## monoclinic Y3Sc5C2N2S4 [Cm]
r²SCAN results
density of states N(E) averaged over approximately E_F ± 0.4 eV: 0.250 states/eV per atom
energy of mixing ΔE_mix (reference states: Y4CNS2 and Sc4CNS2, both in space group P2/m): 36.11 meV/atom

## monoclinic Sn3Ge3Si4 [Cm], Al substitutional on Ge (AlGe) (next to 1 Ge, 1 Si and 2 Sn), 1 in 9
HSE results
calculated width of the largest electronic gap close to E_F: 0.273 eV
calculated gap between the highest occupied and lowest unoccupied levels: 0.000 eV

## monoclinic Y2FeC2(001) surface [C2/m], 11.3 Å film
r2SCAN+rVV10 results
density of states N(E) averaged over approximately E_F ± 0.2 eV: 0.497 states/eV per atom
electron spin polarization in an energy window around E_F: 5.55 %
largest local spin magnetic moment μ_spin: 1.514 μB

## tetragonal Li2CdSiS4(100) surface [I-4], 5.6 Å film
HISS results
remark: doubtful: it includes the strain energy of another functional's geometry
specific surface energy: 0.51 J/m2

## tetragonal Mg3Y4Ir [P4/mmm], Sc substitutional on Y (ScY) (14-fold site), 1 in 16
r²SCAN results
density of states N(E) averaged over approximately E_F ± 0.4 eV: 0.756 states/eV per atom

## monoclinic Ba4Sr2Ca3(010) surface [C2/m], 9.3 Å film
r2SCAN+rVV10 results
calculated energy gap: 0.00 eV

## Mg3Zn3B2N6 [I4mm]
r2SCAN+rVV10 results
50th-percentile optical transition energy: 6.519 eV

## tetragonal ScPt2Si2(100) surface [P4/nmm], 5.8 Å film
r²SCAN results
calculated energy gap: 0.00 eV

## orthorhombic PtPdAl [Pnma], neutral missing Al atom (VAl), 24-atom cell
rev-vdW-DF2 results
density of states N(E) averaged over approximately E_F ± 0.4 eV: 0.388 states/eV per atom

## tetragonal LaRhP [I4_1md], Sr substitutional on La (SrLa), 1 in 10
HSE results
energy of substitution: 1.39 eV

## rammelsbergite (nickel diarsenide) [Pnnm], (100) facet, 9.5 Å film
GGA-PBEsol results
WF: 4.78 eV

## rhombohedral Cd2Zn2S3Se(11-20) surface [R3m], 4.0 Å film
r²SCAN results
specific surface energy: 0.36 J/m2

## trigonal CdCo2F6(10-10) surface [P-31m], 13.4 Å film
HSE results
ionization energy: 7.15 eV

## Sr2SnPbH12 [R-3]
DFT-LDA results
Debye temperature from elastic constants: 307.0 K

## HfPtGe [Pnma]
MACE-MPA-0 (machine-learned potential) results
formation energy: -0.91 eV atom⁻¹

## tetragonal Pu4SO3F4 [I-42m]
GGA-PBEsol results
atomic volume: 15.7 Å3/atom

## monoclinic Y3FeAg [P2_1/m]
SG4 results
density of states N(E) averaged over approximately E_F ± 0.2 eV: 1.153 states/eV per atom

## GaAl3As4 [Pmm2], Cd substituting for Al (site 1 of 2), 1 in 12
WC results
calculated width of the largest electronic gap close to E_F: 1.203 eV
calculated gap between the highest occupied and lowest unoccupied levels: 0.000 eV
measured: undoped Ga0.25Al0.75As (alloy, F-43m): band gap = 2.0 eV (300 K, indirect, Schottky barrier photoresponse)

## rhombohedral KSmS2(11-20) surface [R-3m], 4.1 Å film
GGA-PBEsol results
WF: 4.30 eV

## Cu2ZnSnS4 [Pmn21], Cd substituting for Zn, 1 in 4
HSE results
remark: doubtful: it includes the strain energy of another functional's geometry
energy of substitution: 0.43 eV

## orthorhombic V3C(110) surface [Cmcm], 8.4 Å film
HSE results
WF: 3.72 eV

## LaGa3 [P63/mmc]
r²SCAN results
density of states N(E) averaged over approximately E_F ± 0.4 eV: 0.295 states/eV per atom

## In3Al6B2C [C2/m]
HSE results
atomic volume: 17.4 Å3/atom

## monoclinic Sn5Ge8Si [Cm], Bi substitutional on Sn (BiSn) (site 2 of 5), 1 in 15
DFT-LDA results
remark: doubtful
energy of substitution: 0.95 eV